Calculated properties

formula, symmetry, theory, colour parameter L*, CIELAB a*, colour coordinate b*, chroma in the CIE L*a*b* colour space
BaCuZnGa2, I-4m2, r²SCAN, 77, 5, 0.00, 5
NiPtS₄, C2/m, r2SCAN+rVV10, 74, 1, -1, 1
SrMg₅In₆, Cmmm, r²SCAN, 90, 3, 2, 3
SrNi₃, R3̄m, r²SCAN, 77, 3, -1, 3
BaZn2GaAl, I4mm, r²SCAN, 78, -2, 1, 2
Ca₄C₃S, P1, r²SCAN, 57, -5, -4, 7
HfRhGa, P6̄2m, r²SCAN, 76, -1, -3, 3
HfZnSi, Pnma, r²SCAN, 77, 0.00, 4, 4
ZrNiPt2, I4/mmm, r²SCAN, 76, 0.00, -5, 5
PtAu3, I4/mmm, r²SCAN, 81, 0.00, 3, 3
Mg₂CuAu₄, I4/mmm, r²SCAN, 88, 0.00, 4, 4
ZrCo₄Zn₈, I4/mmm, r²SCAN, 77, 3, 1, 4
La₂Ag₃In₄Ga, P4̄m2, r²SCAN, 78, 1, 2, 2
LaIrBr, P-3m1, r2SCAN+rVV10, 68, -1, 1, 1
YPtGe, P6̄m2, r²SCAN, 77, -6, 13, 14
Sr3Rh2Ge7, Cmmm, r²SCAN, 77, 1, 5, 5
La₆CBi₂N, Fm3̄m, r2SCAN+rVV10, 59, 14, -7, 16
Ba₂Ag₄Zn₃Ga, P4̄m2, r²SCAN, 89, -3, 2, 4
Sr₂Au₃Ga₂, Cmcm, r²SCAN, 77, 0.00, 1, 1
Ba₂ZnIn₃Ga₄, P4̄m2, r²SCAN, 81, 1, -1, 1
D019 Mn₃Ga, -, r²SCAN, 74, 3, 2, 4
MgHf3N, Cmcm, r²SCAN, 76, -1, 4, 4
Hf₂ZnAl₃, P6₃/mmc, r²SCAN, 78, 2, 0.00, 2
Y6Rh2Ga, Immm, r²SCAN, 79, -3, 3, 5
BaPtAuZn₂, I4mm, r²SCAN, 80, 4, 7, 9
CaPb₂PtO₆, Cmmm, r²SCAN, 53, 0.00, 3, 3
Fe₂CoPtN, P4/mmm, r²SCAN, 77, 2, 0.00, 2
Rh₇Bi, Fm3̄m, r²SCAN, 89, -4, 8, 9
MgPd₂Zn₂Ga₂, R3̄m, r²SCAN, 84, -1, 4, 4
La₄MgZn₂, R3̄m, r²SCAN, 82, -1, -1, 1
PuSi2, P6/mmm, r²SCAN, 81, 2, 2, 3
SrMgCu₂Si₂, P3̄m1, r²SCAN, 67, -2, -9, 9